DFT results

| Formula | Case | Method | Remark | Potential step (top vacuum minus bottom vacuum) [mV] |
|---|---|---|---|---|
| bilayer of WSiGeN4 (N-Ge-N-W-N-Si-N from the bottom) on MoSi2N4 midway between AbBcBbA BaAcAaB and AbBcBbA CbBaBbC stacking | stacking listed bottom to top, anions in uppercase, layers strained to a common in-plane lattice constant | HSE06-D3(BJ) on r2SCAN+rVV10 geometries | not checked against measurements | 575.7 |